Simulation summary

| crystal | space group | functional | result |
|---|---|---|---|
| Ca16Cr15TaO48 | P-1 | r2SCAN+U | density 4.63 g/cm³; energy above competing phases 43 meV/atom |
| Ba$_{6}$Sb$_{3}$O$_{2}$ | I4/mmm | r2SCAN+rVV10 | density 5.22 g/cm³; energy above competing phases 56 meV/atom; cohesive energy 4.34 eV/atom; states at Fermi level 0.57 per eV per atom |
| CaMgSb | I4/mmm | r2SCAN+rVV10 | density 3.90 g/cm³; energy above competing phases 14 meV/atom; cohesive energy 3.15 eV/atom; states at Fermi level 0.21 per eV per atom |
| InPd$_{2}$Sr | Pnma | r2SCAN+rVV10 | density 7.66 g/cm³; energy above competing phases 49 meV/atom; cohesive energy 4.02 eV/atom; states at Fermi level 0.43 per eV per atom |
| GaZn$_{3}$Li | Cmcm | DFT-r2SCAN | density 6.02 g/cm³; energy above competing phases 51 meV/atom; cohesive energy 1.89 eV/atom; states at Fermi level 0.18 per eV per atom |
| Ni$_{7}$HgC$_{32}$O$_{32}$ | R3 | r2SCAN+rVV10 | density 2.07 g/cm³; energy above competing phases 426 meV/atom; cohesive energy 5.78 eV/atom |
| Al$_{8}$NiSc$_{2}$ | P4/mmm | DFT-r2SCAN | density 3.35 g/cm³; energy above competing phases 4 meV/atom; cohesive energy 4.27 eV/atom; states at Fermi level 0.28 per eV per atom |
| Aurivillius-phase Nb$_{2}$Bi$_{2}$CaO$_{9}$ | - | DFT-r2SCAN | density 6.96 g/cm³; energy above competing phases -26 meV/atom; cohesive energy 5.70 eV/atom |
| GaNbCo$_{2}$ | P4/mmm | r2SCAN+rVV10 | density 8.91 g/cm³; energy above competing phases 178 meV/atom; cohesive energy 5.12 eV/atom; states at Fermi level 0.40 per eV per atom |
| SnGe3 | P-4m2 | DFT-r2SCAN | density 5.42 g/cm³; energy above competing phases 48 meV/atom; cohesive energy 3.68 eV/atom; states at Fermi level 0.02 per eV per atom |
| Bi$_{8}$Al$_{15}$AgAs$_{8}$ | C2 | r2SCAN+rVV10 | density 5.37 g/cm³; energy above competing phases 105 meV/atom; cohesive energy 3.46 eV/atom; states at Fermi level 0.12 per eV per atom |
| Ba4(CN2)N2 | Pnma | DFT-r2SCAN | density 5.18 g/cm³; energy above competing phases -3 meV/atom; cohesive energy 4.65 eV/atom |